First-principles data

Formula, Space group, System, Functional, Ionization potential [eV]
CsC2O2, C2/m, "(100)-oriented surface, Cs-terminated, with 2 O beneath, from the bulk band edges", r²SCAN, 3.80